DFT results

[HSE06 on r²SCAN geometries] amorphous oxide of In and Ga in the atomic ratio 2:1, O atom (of a hydroxyl; neighbours Ga at 1.92 Å (which has 4 O), Ga at 2.17 Å (5 O), In at 2.37 Å (6 O); H at 0.994 Å; 0.99 Å from the defect) at interstitial H (charge +1; as a hydroxyl; nearest metals Ga at 2.2 Å, Ga at 2.5 Å, In at 2.7 Å, In at 2.8 Å and Ga at 2.8 Å) (remark: such values missed their lab check; a learned potential made the glass): ¹⁷O quadrupolar coupling constant C_Q = 4.67 MHz, quadrupolar asymmetry parameter ηQ = 0.68